Computed values

When monoclinic BaSrBi₂O₂S₃ in Cm is calculated with DFT-PBEsol, the E_form is -1.59 eV atom⁻¹.